First-principles data

crystal  space group  case  functional  net magnetic moment μ [μ_B/atom]
C15 Be2Ti  -  P = 9 GPa  DFT-PBEsol  0.35
Ba2FeNbO6  P4/mmm  P4/mmm-ordered, unlike-pair fraction 33%  PBE+U  0.50
RbLaRu2O6  P4/mmm  -  optB86b-vdW  0.06
Cr3NiBi4  P-3m1  cell parameters taken from Cr3NiSb4  DFT-r2SCAN  1.32